Computed values

HSE06 gives Ca2Fe2O7 [Imma] a maximum absolute local magnetic moment on Fe (atomic-sphere integration) of 2.80 μ_B. HSE06 predicts that FrTiI3 [C2/m] has a maximum absolute local magnetic moment on Ti (atomic-sphere integration) of 1.72 μ_B. HSE06 predicts that RbBiVI6 [P312] has a maximum absolute local magnetic moment on V (atomic-sphere integration) of 2.70 μ_B. HSE06 gives LiMnV(PO4)2F2 [P1] a maximum absolute local magnetic moment on Mn (atomic-sphere integration) of 3.34 μ_B and a maximum absolute local magnetic moment on V (atomic-sphere integration) of 0.77 μ_B. HSE06 predicts that Li2NpMo2O10 [P-1] has a maximum absolute local magnetic moment on Np (atomic-sphere integration) of 0.81 μ_B. HSE06 gives AlW2MoO8 [P2/c] a maximum absolute local magnetic moment on Mo (atomic-sphere integration) of 1.62 μ_B and a maximum absolute local magnetic moment on W (atomic-sphere integration) of 0.35 μ_B. HSE06 gives ordered Ni3Sn0.5Ge0.5 [P4/mmm] a maximum absolute local magnetic moment on Ni (atomic-sphere integration) of 0.84 μ_B. HSE06 predicts that Sr2Ca2Mn3TiO12 [Pm] has a maximum absolute local magnetic moment on Mn (atomic-sphere integration) of 2.56 μ_B.